DFT results

Crystal  Space group  Method  Result
KLiInCl5  C2/c  r²SCAN+rVV10  average QTAIM charge of K 0.88 e; average QTAIM charge of Li 0.90 e; average QTAIM charge of In 1.77 e; average QTAIM charge of Cl -0.71 e
BaSrMgAg  F-43m  r2SCAN  average QTAIM charge of Ba 0.97 e; average QTAIM charge of Sr 1.19 e; average QTAIM charge of Mg -0.77 e; average QTAIM charge of Ag -1.39 e
Cs2S3 (dicesium trisulfide)  Cmc2_1  r²SCAN+rVV10  average QTAIM charge of Cs 0.80 e; average QTAIM charge of S -0.53 e
La3AuC  C2/m  r2SCAN  average QTAIM charge of La 1.19 e; average QTAIM charge of Au -1.56 e; average QTAIM charge of C -1.99 e
Sr4Pt3Ga  Pmm2  r2SCAN  average QTAIM charge of Sr 1.34 e; average QTAIM charge of Pt -1.57 e; average QTAIM charge of Ga -0.63 e
C5H11GdO8  P2_1/m  r²SCAN+rVV10  average QTAIM charge of Gd 2.29 e; average QTAIM charge of H 0.28 e; average QTAIM charge of C 0.98 e; average QTAIM charge of O -1.29 e
LiAuI3  P-1  r²SCAN+rVV10  average QTAIM charge of Li 0.90 e; average QTAIM charge of Au -0.03 e; average QTAIM charge of I -0.29 e
TlCr5Se8  C2/m  r2SCAN  average QTAIM charge of Tl 0.67 e; average QTAIM charge of Cr 1.25 e; average QTAIM charge of Se -0.87 e
RbNiUTe3  P2_1/m  r²SCAN+rVV10  average QTAIM charge of Rb 0.79 e; average QTAIM charge of Ni 0.08 e; average QTAIM charge of U 1.69 e; average QTAIM charge of Te -0.85 e
TbPdZn  P-62m  r2SCAN  average QTAIM charge of Tb 1.54 e; average QTAIM charge of Pd -1.35 e; average QTAIM charge of Zn -0.19 e
Y8CP3Se3  R-3m  r2SCAN  average QTAIM charge of Y 1.68 e; average QTAIM charge of C -2.36 e; average QTAIM charge of P -2.11 e; average QTAIM charge of Se -1.58 e
Y10Mg3Ni  P6_3/mmc  r2SCAN  average QTAIM charge of Y 0.75 e; average QTAIM charge of Ni -2.93 e
La3BiN  P-1  r²SCAN+rVV10  average QTAIM charge of La 1.13 e; average QTAIM charge of Bi -1.64 e; average QTAIM charge of N -1.76 e
La3AgZn3  Imm2  r2SCAN  average QTAIM charge of La 1.13 e; average QTAIM charge of Ag -0.92 e; average QTAIM charge of Zn -0.83 e
VCo15Ni4  P4/mmm  r2SCAN  average QTAIM charge of V 1.05 e; average QTAIM charge of Co -0.01 e; average QTAIM charge of Ni -0.22 e
YRh3Ge2  Imma  r2SCAN  average QTAIM charge of Y 1.82 e; average QTAIM charge of Rh -0.71 e; average QTAIM charge of Ge 0.15 e